DFT results

When neutral antisite gallium on the antimony sublattice (Ga_Sb) (site 2 of 2) in AsGa5P2Sb2 in C2, monoclinic (30-atom cell) is calculated with r2SCAN+D4, the calculated width of the largest electronic gap close to E_F is 0.315 eV and the calculated highest occupied to lowest unoccupied eigenvalue gap is 0.000 eV.

We ran DFT (r2SCAN) on germanium-site antimony (Sb_Ge) in Ge4TaZr5 in P4/m, tetragonal (1 in 12) and found that its lattice parameter along the a axis is 7.117 angstrom, its cell length c is 3.790 angstrom, its average bond length at the dopant site (9 nearest neighbors) is 2.868 angstrom and its ΔV/V (per-atom volumes) is 1.415 %.